## B$_{0.964}$Sb$_{0.036}$N in P6$_{3}$/mmc, #194, random alloy
r2SCAN+rVV10 results
remark: The cell didn't keep the structure that is given, since its atoms moved up to 1.2 Å from their sites, so its values are those of a distorted form
atomic volume: 10 Å³ per atom

## CaTa2O(P4O13)(P2O7) in C2/m, Cl on O's site, site 4i at 0.28 0 0.46
r2SCAN with HSE06 band edges results
remark: further charges may be stable
(+1/0) charge transition level above the VBM: 3.64 eV
(+1/0) charge transition level below the CBM: 1.18 eV

## kesterite CZTS, Cu-on-Zn antisite defect
r2SCAN with HSE06 band edges results
(0/-1) charge transition level above the VBM: 0.17 eV
(0/-1) charge transition level below the CBM: 1.14 eV

## NiAs$_{2}$O$_{6}$ in P$\bar{3}$1m, #162, (10$\bar{1}$2)-oriented surface, outermost layer O, subsurface As, from the bulk band edges
r2SCAN+U results
E$_{vac}$ − E$_{VBM}$: 8.2 eV

## o-hafnium oxide in Pca2$_{1}$, #29, pair made of a Sr-on-Hf substitution and a Ti-on-Hf substitution
HSE06 hybrid DFT results
remark: the host may rearrange around Sr_Hf–Ti_Hf(0)
(0/-2) charge transition level above the VBM: 1.40 eV
(0/-2) charge transition level below the CBM: 4.68 eV

## SnVO$_{2}$ in R$\bar{3}$m, #166, (01$\bar{1}$2)-oriented surface, outermost layer O, subsurface SnV
r2SCAN meta-GGA results
surface energy σ: 0.6 J/m²

## lanthanum selenite in Pnma, #62, interstitial O, in the growth that favours it most
r2SCAN with HSE06 band edges results
remark: further charges may be stable
defect formation energy at the valence band maximum (q = 0): 0.99 eV
defect formation energy at the valence band maximum (q = -2): 6.46 eV

## Hf5TaC6 in C2/m, dilute Si solute
r2SCAN meta-GGA results
remark: it replaces C; with a chemical potential of -1.38 eV for the replaced atom
enthalpy of solution from the pure element: 2.16 eV